DFT results

compound	symmetry	system	theory	result
(100) TiSe surface	Pnma, no. 62	12.8 Å film	DFT (PBEsol)	density of states within about 0.2 eV of the Fermi energy 0.956 states/eV per atom
InF3	R-3c	(11-20) surface, 10.8 Å film	r²SCAN+D4	ionisation energy 10.08 eV